* 2H-germanium(11-20) slab, d_slab = 8.1 Å, hydrogen termination: DFT-PBE E_surf with the bulk solid and H2 molecules as reference states 0.330 J/m^2
* SnGe3 [R3m], (11-20) surface, 8.3 Å film, hydrogen-capped: r²SCAN+rVV10 (remark: doubtful: it includes the strain energy of another functional's geometry) E_surf with the bulk solid and H2 molecules as reference states 0.437 J/m^2
* ordered Si0.5Ge0.5(11-20) slab [No. 164], d_slab = 5.9 Å, hydrogen termination: DFT-PBEsol (remark: doubtful: it includes the strain energy of another functional's geometry) E_surf with the bulk solid and H2 molecules as reference states 0.250 J/m^2
* 4H-silicon carbide(10-10) slab, d_slab = 10.7 Å, hydrogen termination: PET-OMat-S (machine-learned potential) E_surf with the bulk solid and H2 molecules as reference states -0.171 J/m^2
* cubic diamond (carbon), (111)-oriented surface, d_slab = 4.1 Å, hydrogen termination: DFT-r2SCAN E_surf with the bulk solid and H2 molecules as reference states -0.939 J/m^2
* Ge3 Si2 Sn1(010) slab [No. 44], d_slab = 6.1 Å, hydrogen termination: SevenNet-l3i5 (machine-learned potential) E_surf with the bulk solid and H2 molecules as reference states 0.300 J/m^2
* diamond cubic Si [Fd-3m], (001) surface, 4.1 Å film, hydrogen-capped: AM05 (remark: doubtful: it includes the strain energy of another functional's geometry) E_surf with the bulk solid and H2 molecules as reference states 0.486 J/m^2
* zinc-blende Si0.5Sn0.5(110) slab, d_slab = 6.4 Å, hydrogen termination: DFT-PBE E_surf with the bulk solid and H2 molecules as reference states 0.281 J/m^2
* ordered Sn0.5Ge0.25Si0.25(11-20) slab [No. 160], d_slab = 4.3 Å, hydrogen termination: PET-MAD-S 1.6+D3(BJ) (machine-learned potential) E_surf with the bulk solid and H2 molecules as reference states 0.522 J/m^2
* SnGe [F-43m], (110) surface, 4.4 Å film, hydrogen-capped: DFT-PBEsol (remark: doubtful: it includes the strain energy of another functional's geometry) E_surf with the bulk solid and H2 molecules as reference states 0.295 J/m^2
* ordered Sn0.25Si0.25Ge0.5(001) slab [No. 12], d_slab = 7.1 Å, hydrogen termination: DFT-PBE E_surf with the bulk solid and H2 molecules as reference states 0.489 J/m^2
* Ge3 Si1 Sn2(010) slab [No. 8], d_slab = 4.3 Å, hydrogen termination: DFT-PBE E_surf with the bulk solid and H2 molecules as reference states 0.321 J/m^2
* ordered Sn0.25Si0.75(11-20) slab [No. 156], d_slab = 8.0 Å, hydrogen termination: DFT-PBEsol E_surf with the bulk solid and H2 molecules as reference states 0.134 J/m^2
* SnGe2 [Imm2], (010) surface, 19.3 Å film, hydrogen-capped: PBE+D3 E_surf with the bulk solid and H2 molecules as reference states 0.550 J/m^2
* Ge1 Si2 Sn3(010) slab [No. 44], d_slab = 4.3 Å, hydrogen termination: DFT-PBE E_surf with the bulk solid and H2 molecules as reference states 0.313 J/m^2